DFT results

According to one-shot HSE06 on r2SCAN+rVV10 orbitals and geometries, a substrate-free HfO2 film with a thickness of 8 cation layers, cut parallel to the (011) plane of the polar Pca21 crystal (P along [001], double-sided H2O adsorption (4 per face) with 1 H⁺ removed at P+ and re-adsorbed at P−, all per 37 Å² cell) (remark: not checked against measurements; rough, as the bare film leaves this phase) has a ΔE_ads per cell for H2O on the clean film (negative for exothermic adsorption) of -7.388 eV.

At the B2GP-PLYP-D3(BJ)//ωB97X-D3(BJ) level, the gas-phase dissociative ionization e⁻ + CHClBrI → CHBrI⁺ + Cl + 2 e⁻ (remark: this method's mean absolute error is over its lab check's limit) shows a 0 K thermochemical threshold energy of 10.93 eV.

At the PBEsol + Boltzmann transport with a constant mean free path level, Chevrel phase LuMo6S8 (r2SCAN-relaxed structure) (remark: not checked against measurements) shows a [ρ(B) − ρ(0)]/ρ(0) (orbital, B ⊥ J, mean of three axes, Bλ = 100 T nm) of 1.2 %, a [ρ(B) − ρ(0)]/ρ(0) (orbital, B ⊥ J, mean of three axes, Bλ = 1000 T nm) of 31 %, an orbital magnetoresistance with field parallel to current (average of three axes, B times mean free path = 100 T nm) of 0.49 % and an orbital magnetoresistance with field parallel to current (average of three axes, B times mean free path = 1000 T nm) of 16 %.

At the r2SCAN+rVV10//rev-vdW-DF2 level, the MoO2Cl2 adsorbate on Mo(111) (remark: the same calculation in rev-vdW-DF2 missed its lab check on binding energies; some starts fell apart, so it may be short-lived) shows a harmonic ΔG_ads at 200 °C, 10 Pa of -5.37 eV, a harmonic ΔG_ads at 300 °C, 10 Pa of -5.07 eV and a harmonic ΔG_ads at 400 °C, 10 Pa of -4.78 eV.